DFT results

* Zr3Al (Pmmn), on the lattice of Zr3Sn: DFT-PBEsol λ_e-ph 0.664, electron mean free path at 300 K 1.852 nm
* Ni2Si (Pmmn): DFT-PBEsol λ_e-ph 0.194, electron mean free path at 300 K 12.57 nm
* TaNiCuZn (F-43m): DFT-r2SCAN λ_e-ph 0.299, electron mean free path at 300 K 5.999 nm
* Cu3Au-type PtCu3: DFT-r2SCAN λ_e-ph 0.127, electron mean free path at 300 K 30.21 nm
* Ta4CN3 (Pm): DFT-r2SCAN λ_e-ph 1.565, electron mean free path at 300 K 1.626 nm
* VMoN (Imma), on the lattice of TiMoN: DFT-r2SCAN λ_e-ph 0.549, electron mean free path at 300 K 3.064 nm
* Y2RhCdAl4 (Amm2): DFT-r2SCAN λ_e-ph 0.359, electron mean free path at 300 K 7.112 nm
* SrYIr4 (F-43m): DFT-r2SCAN (remark: doubtful) λ_e-ph 2.580, electron mean free path at 300 K 1.209 nm
* Nb4CN3 (Pmm2): DFT-r2SCAN λ_e-ph 0.240, electron mean free path at 300 K 7.247 nm
* PtNiSi2 (Pmc21), on the lattice of CoNiSi2: DFT-PBEsol λ_e-ph 0.340, electron mean free path at 300 K 8.900 nm
* MoNbW2C2 (Pm): DFT-r2SCAN λ_e-ph 0.418, electron mean free path at 300 K 7.471 nm
* TiNiSi4 (P4/mmm), -0.8% biaxial strain in the (100) plane: DFT-r2SCAN λ_e-ph 0.235, electron mean free path at 300 K 11.02 nm